Q: What does PBEsol give for O-site F (F_O) (next to 3 Al and 1 Mg) in ordered Mg0.5Zn0.5Al2O4 (space group F-43m) (1 of 16 replaced)?
A: The lattice constant a is 8.185 Å, the mean distance from the doped site to its 4 nearest neighbours is 2.096 Å and the change in volume per atom is 3.134 %.

Q: What does PBE give for Y2Sc3N5 (space group I4/mmm)?
A: The lattice constant a is 3.328 Å, the lattice constant c is 23.31 Å, the density is 4.925 g/cm³, the mean distance to the nearest neighbour is 2.254 Å and the shortest distance between two atoms is 2.191 Å.